- Al4Se4BrClI2 (space group P1), on the lattice of Al4Te4BrClI2: r2SCAN+D3(BJ) (remark: doubtful) m_e* 0.54 m0
- ScRbTe₂ (space group #166): LDA m_e* 0.53 m0